Crystal; Space group; System; Theory; Remark; Ionisation energy [eV]
K2Ag2GeS4; Fddd; (001) surface, 15.5 Å film; HSE06; -; 5.55
(001)-oriented Lu₂O₅Ti surface; Cmcm; 10.3 Å thin film; vdW-DF; -; 4.52
(001)-oriented AuCuS₃Se surface; P2₁/m; 22.9 Å thin film; MS0; -; 5.22
(112̄0)-oriented LaSSeTl surface; R3m; 8.6 Å thin film; N12-SX; -; 4.74
(100)-oriented SbSr₂ surface; I4/mmm; 4.9 Å thin film; HSE06; -; 2.42
ScSeCl; -; sheet; HSE06; -; 6.63
(010)-oriented AlCuSSe surface; Cc; 3.8 Å thin film; PBEsol; -; 5.90
(100)-oriented Ba₂BiKO₅ surface; Immm; 8.6 Å thin film; r2SCAN+rVV10; -; 4.18
(001)-oriented AlHg₂KS₄ surface; I222; 12.7 Å thin film; r2SCAN; -; 6.23
Ag2PdF4; P21/c; (010) surface, 4.4 Å film; HSE06; -; 7.85
SrGeTeO6; P312; (11-20) surface, 10.2 Å film; PBEsol; -; 6.87
(001)-oriented Li₂S₃Te surface; P2₁/c; 7.7 Å thin film; PBEsol; -; 5.59
HgPo (mercury polonide); P3₁21; (101̄0) face, 13.3 Å thin film; rev-vdW-DF2; -; 4.65
CuIrS2; P21/m; (010) surface, 12.5 Å film; HSE06; -; 5.75
(100)-oriented Cl₄Cs₂Yb surface; I4/mmm; 5.3 Å thin film; HSE06; doubtful; 3.93
PbCd2ZnSe4; Cm; (010) surface, 6.4 Å film; HSE06; -; 5.68